Simulation summary

Compound & Space group & Case & Functional & Remark & Result \\
\hline
a-InGaZnO (In:Ga:Zn = 5:1:3) & - & O atom (neighbours Ga at 1.85 Å (which has 4 O), In at 2.06 Å (4 O), In at 2.14 Å (5 O); 2.52 Å from the defect) at an O vacancy (charge 0; the missing O was bonded to 4 In; nearest metals In at 1.8 Å, In at 2.2 Å, In at 2.3 Å, In at 2.5 Å and In at 3.7 Å) & LAK ΔSCF on r2SCAN geometries & not checked against measurements; a learned potential made the glass & O 1s chemical shift in binding energy, referenced to the average of all O sites in the defect-free film 0.17 eV \\
wurtzite OZn & #186 & Ag at the Zn position, charge 0, spin 1/2, about C3v symmetry, nucleus: Zn with 4 O at 1.95 to 1.98 Å, 3.23 Å from the atom with the most spin, mean of 3 alike & PBEsol on HSE06 geometries & the isotropic part lacks core polarization & ⁶⁷Zn Fermi contact parameter a -2.94 MHz; Zn-67 anisotropic HFCC A$_{dip}$ (A∥ = A$_{iso}$ + 2A_dip) 1.05 MHz \\
lone Ta atom on a substrate-free pristine 1T-ZrS$_2$ single layer & - & TS for passing through the sheet & r2SCAN+rVV10 & - & atom-to-midplane distance of the sheet 0.91 Å; Ta Bader charge 1.43 e; shortest Ta-S distance 2.27 Å; shortest Ta-Zr distance 2.84 Å; E$_{def}$(sheet) 5.80 eV \\
clean Mo(110) single-crystal surface & - & ordered monolayer of the phosphonic acid C10H6F17O3P (R-PO(OH)2 → RPO3H* + ½ H2, R = 1H,1H,2H,2H-perfluorodecyl), 2.38 molecules/nm², 1 per cell & rev-vdW-DF2 & this kind of calculation missed its lab check & monolayer height, measured from the uncoated surface's highest atom to the molecules' highest atom with H omitted 12.1 Å \\
fluorinated m-ZrO$_2$(-111) with 18.0 F/nm² & - & ligand transfer F* + Si(CH3)4 → CH3* + SiF(CH3)3, which hands CH3 to a top Zr atom (originally bonded to 5 F and 3 O), 1.33 nm^2 surface supercell & ωB97M-V//r2SCAN+rVV10 & not checked against measurements; other bonds change too; the starting site has a lower form; the surface is metastable, as it has a lower form & reaction energy with products still adsorbed, relative to the separated reactants 0.04 eV \\
otherwise H-passivated 4H-SiC(000-1) surface with bilayer-high steps & - & reaction PH3(g) → PH2* + H* (dissociative adsorption) at two neighbouring atoms of a step's edge (bare Si and bare Si), periodic surface cell, 2.62 nm² & r2SCAN+rVV10 & - & R(P-Si) in the transition-state geometry, new bond 2.34 Å; R(H-Si) in the transition-state geometry, new bond 2.72 Å; R(P-H) in the transition-state geometry, bond broken 1.42 Å; ν$_i$(TS), lower bound 411 cm⁻¹ \\
adsorbate-free monoclinic WO$_3$(001) surface & - & ordered monolayer of the thiol C8H18S (R-SH → RS* + H*, R = octyl, H* on a surface anion) & optB88-vdW on rev-vdW-DF2 geometries & not checked against measurements; a small difference, which magnifies errors; at one density or more, protons moved, so the layer isn't quite the equation's product & reaction energy per additional molecule as coverage goes from 1.84 to 3.69 nm⁻² (negative if favourable) -2.0 eV \\
reaction SiHF$_3$(a) → SiF$_3$(a) + H(a) on δ-Ni$_2$Si(100), Ni termination, b < a < c axis convention & - & - & RPBE//rev-vdW-DF2 & not checked against measurements & reaction energy at infinite separation of the adsorbed species -0.11 eV \\
Ir(111), with a quarter layer of O in fcc hollows (2×2) & - & surface Ir atom (bonded to 9 Ir, and to O of the adsorbate; 1.2 Å below the adsorbate-free surface's top heavy atom; one of 2 alike) beside reacted EtCOOH (split into C3H5O (on Ir and O) and OH (on Ir)), coverage 0.98 per nm² & RPBE ΔSCF on r2SCAN+rVV10 geometries & its lab check passed, but had no case like this; other products may be lower & Ir 4f7/2 binding energy (referenced to the Fermi level, calibrated to one measured line) 60.76 eV; Ir 4f7/2 CLS relative to the substrate component -0.05 eV \\
gas-phase dissociative electron attachment e⁻ + Mo(NtBu)H2 → MoH2 + NtBu⁻ & - & - & r2SCAN-D4//ωB97X-D3(BJ) & not checked against measurements & thermochemical onset at 0 K 4.02 eV \\
Ga–Se pair (neutral atoms, isolated) & - & lowest unrestricted SCF solution located & scalar-relativistic Hartree-Fock & unlike r2SCAN's & number of excess majority-spin electrons at a distance of 0.25 Å 3 \\
wet-etch step in which aqueous H$_3$PO$_4$ breaks the Ge-O bond of GeH(GeH$_3$)$_2$-OH (a cluster representing germanium) & - & associative pathway, 3 additional explicit waters, etchant concentration 1 mol/L & ωB97M-V/C-PCM//B3LYP-D4 & this method missed its lab check; rough, as its top isn't a saddle & overall free-energy barrier ΔG‡ (25 °C, largest climb from the reactants or any earlier minimum) 65.4 kJ mol⁻¹; log10(k$_{Eyring}$/s⁻¹) per bond at 25 °C with 1 mol/L etchant 1.3 \\
a shorted capacitor of polar (Pca21) Hf0.5Zr0.5O2 (111) between Ru(0001) electrodes & - & 6 cation planes thick, ordered alloy, hcp Ru strained to fit the film, abrupt single-domain model, polarization counted from cubic fluorite, with 1/2 H added for each outermost cation at its top interface, polarized toward the top interface & TASK on r2SCAN+rVV10 geometries & the same calculation in HSE06 missed its lab check & electron Schottky barrier height with polarization pointing away from the interface 2.20 eV; conduction-band offset from the electrode Fermi level (P toward the interface) 2.31 eV; p-type Schottky barrier with polarisation pointing away from the interface 3.13 eV; hole barrier height for polarization directed toward the interface 3.02 eV \\
diamond cubic Si & - & substitutional C impurity complexed with a F interstitial defect, energetically preferred configuration in each charge state & hybrid DFT (HSE06) & - & defect level E(+1/-1) − E$_v$, hydrostatic strain with ΔV/V₀ = -1.5% 0.833 eV; defect level E(+1/-1) − E$_v$, hydrostatic strain with ΔV/V₀ = +1.5% 0.891 eV; ε(+1/-1) − E$_{VBM}$ at -2% (001) biaxial strain, lowest-energy orientation 0.731 eV; ε(+1/-1) − E$_{VBM}$ at +2% (001) biaxial strain, lowest-energy orientation 0.762 eV; CTL (+1/-1) from the valence band edge at -1% strain, [110] uniaxial loading, most favourable orientation 0.797 eV; CTL (+1/-1) from the valence band edge at +1% strain, [110] uniaxial loading, most favourable orientation 0.857 eV \\
free-standing (101) slab of tetragonal (P42/nmc) HfO$_2$ with 5 cation layers & - & planes indexed in a 3.6 Å × 3.6 Å × 5.2 Å cell, peroxide-type O adatom coverage of 4 per 45 Å² cell on each face & r2SCAN+rVV10 & not checked against measurements; the film left that phase as it relaxed, and what it became depends on the search & average nearest-neighbour bond length in cation plane 1 starting from the higher-vacuum-level face 2.136 Å; average nearest-neighbour bond length in cation plane 2 starting from the higher-vacuum-level face 2.100 Å; average nearest-neighbour bond length in cation plane 3 starting from the higher-vacuum-level face 2.097 Å; average nearest-neighbour bond length in cation plane 4 starting from the higher-vacuum-level face 2.109 Å; average nearest-neighbour bond length in cation plane 5 starting from the higher-vacuum-level face 2.137 Å \\
amorphous In-Zn oxide (In:Zn = 1:3) & - & O atom (neighbours Zn at 2.02 Å (which has 4 O), Zn at 2.04 Å (4 O), In at 2.13 Å (5 O), In at 2.57 Å (6 O), In at 2.62 Å (5 O); 1.77 Å from the defect) at an O vacancy (charge +2; the missing O was bonded to 3 In and 1 Zn; nearest metals In at 2.0 Å, In at 2.2 Å, In at 2.6 Å, Zn at 2.8 Å and Zn at 2.9 Å) & r2SCAN with a full core hole & such values missed their lab check; a learned potential made the glass; includes a lasting rearrangement of the glass & O K-edge onset energy relative to that of the same atom in the defect-free cell -0.75 eV; O K-edge XANES centroid shift (same atom, with defect minus without) -0.10 eV \\